{"formula": "LaSiGeTaO8", "sg": "I-4m2", "xc": "r2SCAN", "calculated band gap [eV]": 3.59}
{"formula": "NaLiBaSrH6", "sg": "I-4m2", "xc": "HSE06", "calculated band gap [eV]": 2.87}
{"formula": "GeTe", "sg": "Ibam", "case": "nanosheet, 2-layer slab", "xc": "LDA", "remark": "doubtful: the gap is so narrow that the bands may be crossed or inverted", "calculated band gap [eV]": 0.03, "experimental value": "bulk GeTe (R3m): optical gap 0.8 eV (crystalline, approximate absorption edge, probably Burstein-shifted above the true gap)"}
{"formula": "CdZnTe2", "case": "(110) thin film, about 9 Å thick, with sulfur in place of the outermost tellurium", "xc": "HSE06@PBE", "calculated band gap [eV]": 1.80}